Calculated properties

Zn2Al3Sb3Se2 in Imm2, orthorhombic / r²SCAN+rVV10 / density: 4.62 g/cm³ / energy above competing phases: 22 meV/atom / cohesive energy: 3.29 eV/atom